| compound | symmetry | functional | L* | CIELAB a* | CIELAB yellow-blue coordinate b* | CIELAB chroma |
|---|---|---|---|---|---|---|
| Ag₂Pt₅Mg | I4/mmm, tetragonal | r2SCAN | 85 | 0.00 | 3 | 3 |
| MgZr2Pd3 | P4/mmm | r2SCAN | 78 | 3 | 21 | 21 |